{"compound": "Y6Ir2O", "space_group": "P21/c", "method": "DFT-r2SCAN", "net moment [μB per atom]": 0.0}
{"compound": "PuPO4", "space_group": "P21/c", "method": "r²SCAN shifted to the HSE06 gap", "refractive index at 589 nm (along b)": 1.83, "refractive index at 589 nm (nearly perpendicular to the ab plane)": 1.83, "refractive index at 589 nm (at 9° from a)": 1.85}
{"compound": "FeAl3", "space_group": "P42/mnm", "method": "DFT-r2SCAN", "field gradient Vzz (Fe) [×10²¹ V/m²]": 1.75, "field gradient's asymmetry (Fe)": 0.93}
{"compound": "MnSnTeO6", "space_group": "P321", "method": "r²SCAN+U", "shear modulus [GPa]": 65.8, "Young's modulus [GPa]": 173, "Poisson ratio": 0.31, "density [g/cm³]": 6.10, "hydrostatic bulk modulus [GPa]": 150, "universal anisotropy index": 0.17}
{"compound": "Hf4GaAsN2", "space_group": "P-6m2", "method": "DFT-r2SCAN", "nearest neighbours (Hf–N) [Å]": 2.26, "nearest neighbours (Hf–As) [Å]": 2.67, "nearest neighbours (Hf–Ga) [Å]": 2.88}
{"compound": "SnH3SBr3", "space_group": "Pmc21", "method": "DFT-r2SCAN", "r2SCAN gap without the coupling [eV]": 1.11}
{"compound": "C10H7FN2O2", "space_group": "P21", "method": "r²SCAN+rVV10 shifted to the HSE06 gap", "refractive index at long wavelengths": 1.90, "electronic permittivity": 3.60, "refractive index at 589 nm": 2.04, "birefringence at long wavelengths": 0.685, "birefringence at 589 nm": 0.916, "Abbe number": 6.4}
{"compound": "SrLa2Co3O9", "space_group": "C2/c", "method": "r²SCAN+U", "electrons per atom (filled shells, La 5d)": 1.1, "band centre from the Fermi level (filled shells, La 5d) [eV]": -3.48, "electrons per atom (filled shells, La 4f)": 0.2, "band centre from the Fermi level (filled shells, La 4f) [eV]": -2.58, "electrons per atom (filled shells, Co 3d)": 6.8, "band centre from the Fermi level (filled shells, Co 3d) [eV]": -5.31}